Formula, Space group, System, Method, Remark, Result
PbTi2SnS6, P4/mmm, -, DFT (PBEsol), doubtful, density of states within about 0.2 eV of the Fermi level 0.276 states/eV per atom
GaAl5P6, No. 8, -, revPBE, -, calculated band gap 1.92 eV
Pb2GeS2Se, No. 156, -, PET-OMAD-S (machine-learned potential), -, shear modulus (Hill average) 14.07 GPa; Young's modulus (Hill average) 38.65 GPa; elastic constant C11 74.35 GPa; elastic constant C12 42.83 GPa; elastic constant C13 37.25 GPa; elastic constant C33 74.45 GPa
HfZr2O6, No. 139, 6 GPa, DFT (PBE), -, mean electron mass 0.79 m_e